Calculated properties

clean p(2×2)-reconstructed Ge(100) surface with asymmetric (buckled) dimers after uptake of 15.6 F atoms/nm², reaction 1/2 F2(g) → F(surface), cell area 1.28 nm²; HSE06//r2SCAN+rVV10 (remark: r2SCAN+rVV10 missed its lab check on metals; a rebuilt layer, which a real surface needn't reach); ΔE_r averaged over coverage from 0 to this value -3.36 eV; coverage-averaged reaction energy, 12.5 nm⁻² → this coverage -3.10 eV
C54 TiSi2 (Fddd), lattice parameters ordered a < b < c; RPBE (remark: not checked against measurements); ρλ along the a axis at constant λ 10.9 ×10⁻¹⁶ Ω m²; ρ₀λ product along b (constant mean free path approximation) 12.3 ×10⁻¹⁶ Ω m²; (ρ₀λ)_c, constant mean free path 14.1 ×10⁻¹⁶ Ω m²; product of bulk resistivity and electron mean free path, averaged over current directions, with constant mean free path 12.3 ×10⁻¹⁶ Ω m²
methylated a-SiO2 slab modeling SiOCH, bearing 2.8 Si-CH3 groups and 1.4 OH groups per nm², reaction O-H* + Si(nPr)Cl3 → O-Si(nPr)Cl2* + HCl (Si(nPr)Cl3 = trichloro(propyl)silane), supercell area of 1.45 nm²; rev-vdW-DF2//r2SCAN+rVV10 (remark: not checked against measurements; one patch of a glass that a learned potential made; the slab may have a lower form); energy of the adsorbed products relative to the separated reactants -0.80 eV; overall reaction energy, separated reactants to separated products -0.53 eV; ΔE_des (gaseous product) 0.28 eV
elementary step TiBr4* + AlCl3* → AlBrCl3* + TiBr3* on the Al-terminated (110) surface of γ-TiAl; harmonic transition-state theory on optB88-vdW//rev-vdW-DF2 (remark: the same calculation in rev-vdW-DF2 missed its lab check on barriers; close to its periodic image, so may depend on the cell's size; further bonds break past the saddle); log10 of the forward rate coefficient in s⁻¹ per surface site at 200 °C, for unit coverages of the reactants 2.8; log10 of the forward rate coefficient in s⁻¹ per surface site at 300 °C, for unit coverages of the reactants 4.4; log10 of the forward rate coefficient in s⁻¹ per surface site at 400 °C, for unit coverages of the reactants 5.6; 300 °C reverse rate constant per site at unit coverages, log10(k/s⁻¹) 9.4
P-doped silica glass (PSG, atomic P/Si = 1/8, Si32P4O74 supercell), one HF molecule, at the bottleneck of one simulation cell, within a ring of 6 Si, 2 P and 8 O, centered 2.18 Å from the nearest atom of the unperturbed glass, shortest contact H···O 1.66 Å; transition-state theory on r2SCAN+rVV10 (remark: not checked against measurements; the glass is a bond-switching model; may hold only below about 10^-1 Pa; uncertain by an order of magnitude or more; a real film may be far more permeable); log₁₀[P/(mol m⁻¹ s⁻¹ Pa⁻¹)] (that cell, dilute gas, 25 °C) -17.5
wurtzite AlN with 16.7% B on the cation sublattice, (0001) layer biaxially strained by -1%, one Al40B8N48 quasirandom cell, no configurational averaging; DFT (PBEsol) (remark: not checked against measurements); v_L along c at constant D 11.09 km/s
a-HfO2 (6.7 OH/nm²), reaction O-H* + Ru(EtCp)2 → O-Ru(EtCp)* + EtCpH (Ru(EtCp)2 = bis(ethylcyclopentadienyl)ruthenium) at a full inhibitor layer of (dimethylamino)trimethylsilane (bound by SiMe3(NMe2) + H* → SiC3H9* + C2H7N; 2.5 per nm²), supercell area of 1.19 nm²; r2SCAN+rVV10 (remark: an unconfirmed saddle; one patch of a glass that a learned potential made); d(H–C) of the reacting pair at the TS 1.09 Å; d(Ru–O) of the reacting pair at the TS 2.78 Å; d(O–H) of the reacting pair at the TS 2.09 Å; shortest reacting Ru–C bond distance in the transition-state structure, of 5 2.15 Å; maximum reacting Ru-C separation at the transition state among 5 2.61 Å
formation of the neutral complex [Cu(C4H2O4)(H2O)3] from [Cu(H2O)6]²⁺ and C4H2O4²⁻ with release of 3 H2O in aqueous solution, ligand, in any protonation state: maleate; ωB97M-V/C-PCM//B3LYP-D4 with no outer waters (remark: the same calculation in ωB97M-V/SMD missed its lab check); log10 of the stability constant at 25 °C 23.0
an extra Co atom in hydrogenated amorphous silicon nitride (SiN:H) with 20% H, charge 0, mean over cells' lowest sites; PBEsol on r2SCAN geometries (remark: not checked against measurements; the glass is a bond-switching model; the glass settled further in some cells); solution energy relative to bulk Co 1.67 eV; dissolution energy with respect to a free Co atom -4.15 eV
R3m phase of InGaZnO4 with silicon impurities occupying 4% of the indium lattice sites (4.9×10²⁰ per cm³), crystal with separate Ga and Zn layers, neutral dopants in a periodic supercell, undoped r2SCAN lattice parameters, without SOC; LAK on r2SCAN geometries (remark: not checked against measurements); E_F − E_C (undoped host with the same number of electrons in jellium) 0.763 eV
clean (0001) facet of Ru, reaction CH3O3S* → CH3* + O3S* at a full inhibitor layer of methanesulfonic acid (bound by MeSO3H → CH3SO3* + ½ H2; 5.7 per nm²), supercell area of 1.57 nm²; transition-state theory on optB88-vdW//r2SCAN+rVV10 (remark: r2SCAN+rVV10 missed its lab check on layers' densities and losses; a product that is written as adsorbed lies loose; faster ways of decomposing weren't searched; the product can fall back, so it assumes a further step that takes 1 s; the products may lie far above their lowest places); log₁₀ of the net reaction rate per surface site (s⁻¹) at 150 °C, side reactions ignored -11.5; log₁₀ of the net reaction rate per surface site (s⁻¹) at 250 °C, side reactions ignored -9.3; log₁₀ of the net reaction rate per surface site (s⁻¹) at 350 °C, side reactions ignored -7.8; log₁₀ of the net reaction rate per surface site (s⁻¹) at 450 °C, side reactions ignored -6.7
additional copper atom in the amorphous MgAl2O4 matrix, charge state -1, averaged over the lowest-energy site in each cell; r2SCAN meta-GGA (remark: this method missed its lab check; a learned potential made the glass); shortest Cu–X distance (X = any atom) 2.12 Å
CH2CH adsorbed on Si-terminated ZrSi2(021) (axes c < a < b); rev-vdW-DF2; nearest surface Si distance from adsorbate C 1.87 Å; nearest surface Zr distance from adsorbate C 2.54 Å; longest intra-adsorbate C-H bond length 1.10 Å; C–C bond length in the adsorbate 1.37 Å
inverse perovskite Sc3InC, r2SCAN-relaxed structure; PBEsol + Boltzmann transport with a constant relaxation time (remark: the same calculation in r2SCAN missed its lab check on Hall coefficients for a constant mean free path; its Fermi surface is small, so slight doping could change this greatly); ordinary Hall coefficient for ω_cτ ≪ 1 at 295 K (R_H < 0 for electrons) -236 ×10⁻¹⁰ m³/C
polar o-Hf0.5Zr0.5O2 with 6.25% of the cations replaced by Gd and 1.56% of the O sites left vacant as compensation, -1% biaxially strained (111) film, disorder represented by a single Hf15Zr15Gd2O63 SQS, concerted polarization flip along the tetragonal pathway; DFT-LDA (remark: not checked against measurements; the tetragonal structure is distorted); activation barrier for ferroelectric switching 47.0 meV per formula unit; energy offset of the reversed-polarization state from the starting state, without dopant migration 22.3 meV per formula unit; half the switched polarization along c 52.7 μC/cm²
InN (P63mc), perfect basal screw dislocation, Burgers vector 1/3⟨11-20⟩, line along ⟨11-20⟩, core structure: shuffle set, in the middle of a six-membered ring, dipole array with cores 17 Å apart; LAK on r2SCAN geometries (remark: the same calculation in HSE06 missed its lab check; the cell has little or no gap, so it may not be converged); highest occupied level relative to the bulk VBM (bulk band gap 0.23 eV) 0.10 eV; E_LUMO − E_VBM(bulk) (bulk E_g = 0.23 eV) 0.16 eV